According to SevenNet-l3i5 (machine-learned potential), tin(IV) selenide in No. 140 (remark: doubtful: it includes the strain energy of another functional's geometry) has a formation energy from the elements of -0.21 eV per atom. As measured, SnSe2 (P-3m1) has a formation enthalpy of -124.7 kJ/mol (298 K).
According to PBEsol, NaLaTi2O6 in P4/mmm (-1% biaxial strain in the (100) plane) (remark: doubtful) has a hole effective mass (harmonic mean over directions) of 1.211 m_e.
At the r2SCAN level, BiInCs2I6 in No. 225 ((111) biaxial strain, ε = +3%) shows a computed E_g of 0.71 eV.
According to r2SCAN, hcp aluminium in No. 194 (+0.8% axial strain in the [0001] direction) (remark: doubtful: the k-mesh, or the interpolation on it, may be too coarse) has an energy difference ΔE with respect to the unstrained lattice of 0.839 meV/atom and a tension-positive uniaxial stress of 1.672 GPa.